Simulation summary

Q: What does HSE06 give for F-doped amorphous Ga-Zn-O (one F_O, Ga:Zn = 1:1) (per-site values, averaged) (remark: a learned potential made the glass; not checked against measurements; some of its traps are shallow in r2SCAN, and may ionise in a larger cell)?
A: The E_c − ε(+/−) is -0.21 eV.

Task: estimate the HSE06 result for N on O's site in amorphous Ga-Zn oxide (Ga:Zn = 1:2) (mean over sites) (remark: a learned potential made the glass; not checked against measurements, and a related check on crystals missed; the RPA puts such levels lower in energy).
Answer: E_c − ε(+/−) 1.26 eV